DFT results

We ran DFT-r2SCAN on cubic Laves phase Au2Na and found that its 400–700 nm absorption cross section per volume of a sphere in water in the small-particle limit is 29 μm²/μm³ and its 700–1350 nm absorption cross section per volume of a sphere in water in the small-particle limit is 3.7 μm²/μm³.
We ran DFT-r2SCAN on tetragonal Ga6NiY [#123] and found that its 400–700 nm absorption cross section per volume of a sphere in water in the small-particle limit is 11 μm²/μm³ and its 700–1350 nm absorption cross section per volume of a sphere in water in the small-particle limit is 4.4 μm²/μm³.
When Nb2(PO4)3 [C2/c] is calculated with DFT-r2SCAN, the 400–700 nm absorption cross section per volume of a sphere in water in the small-particle limit is 0.01 μm²/μm³ and the 700–1350 nm absorption cross section per volume of a sphere in water in the small-particle limit is 2.0 μm²/μm³.
We ran DFT-r2SCAN on Hf2Zr3Rh3 [Immm] and found that its 400–700 nm absorption cross section per volume of a sphere in water in the small-particle limit is 17 μm²/μm³ and its 700–1350 nm absorption cross section per volume of a sphere in water in the small-particle limit is 4.2 μm²/μm³.
When cubic CdRbCs2F6 [#225] is calculated with DFT-r2SCAN, the 400–700 nm absorption cross section per volume of a sphere in water in the small-particle limit is 9.2 μm²/μm³ and the 700–1350 nm absorption cross section per volume of a sphere in water in the small-particle limit is 4.2 μm²/μm³.
When orthorhombic Al2Ga2Mg3 [#71] is calculated with DFT-r2SCAN, the 400–700 nm absorption cross section per volume of a sphere in water in the small-particle limit is 7.0 μm²/μm³ and the 700–1350 nm absorption cross section per volume of a sphere in water in the small-particle limit is 2.0 μm²/μm³.
When NiRhCu2 [C2/m] is calculated with DFT-r2SCAN, the 400–700 nm absorption cross section per volume of a sphere in water in the small-particle limit is 16 μm²/μm³ and the 700–1350 nm absorption cross section per volume of a sphere in water in the small-particle limit is 3.5 μm²/μm³.
When tetragonal Al2InIr3 [#123] is calculated with DFT-r2SCAN, the 400–700 nm absorption cross section per volume of a sphere in water in the small-particle limit is 16 μm²/μm³ and the 700–1350 nm absorption cross section per volume of a sphere in water in the small-particle limit is 8.2 μm²/μm³.
When monoclinic La6SbS5 [#12] is calculated with r²SCAN+rVV10, the 400–700 nm absorption cross section per volume of a sphere in water in the small-particle limit is 21 μm²/μm³ and the 700–1350 nm absorption cross section per volume of a sphere in water in the small-particle limit is 25 μm²/μm³.
We ran DFT-r2SCAN on tetragonal Sn2AuPdBa [#129] and found that its 400–700 nm absorption cross section per volume of a sphere in water in the small-particle limit is 25 μm²/μm³ and its 700–1350 nm absorption cross section per volume of a sphere in water in the small-particle limit is 5.4 μm²/μm³.
When monoclinic Mo2TeSe3 [#6] is calculated with r²SCAN+rVV10, the 400–700 nm absorption cross section per volume of a sphere in water in the small-particle limit is 6.8 μm²/μm³ and the 700–1350 nm absorption cross section per volume of a sphere in water in the small-particle limit is 3.9 μm²/μm³.
We ran DFT-r2SCAN on orthorhombic AlAgMg [#74] and found that its 400–700 nm absorption cross section per volume of a sphere in water in the small-particle limit is 9.5 μm²/μm³ and its 700–1350 nm absorption cross section per volume of a sphere in water in the small-particle limit is 3.0 μm²/μm³.
We ran r²SCAN+rVV10 on hexagonal Bi2In2Ba [#194] and found that its 400–700 nm absorption cross section per volume of a sphere in water in the small-particle limit is 9.5 μm²/μm³ and its 700–1350 nm absorption cross section per volume of a sphere in water in the small-particle limit is 2.0 μm²/μm³.
We ran DFT-r2SCAN on MnFe2NiN [P4/mmm] and found that its 400–700 nm absorption cross section per volume of a sphere in water in the small-particle limit is 13 μm²/μm³ and its 700–1350 nm absorption cross section per volume of a sphere in water in the small-particle limit is 6.6 μm²/μm³.
We ran DFT-r2SCAN on tetragonal AuPd14Nb [#123] and found that its 400–700 nm absorption cross section per volume of a sphere in water in the small-particle limit is 14 μm²/μm³ and its 700–1350 nm absorption cross section per volume of a sphere in water in the small-particle limit is 3.0 μm²/μm³.
When tetragonal PdRhLa2As2O2 [#115] is calculated with DFT-r2SCAN, the 400–700 nm absorption cross section per volume of a sphere in water in the small-particle limit is 12 μm²/μm³ and the 700–1350 nm absorption cross section per volume of a sphere in water in the small-particle limit is 14 μm²/μm³.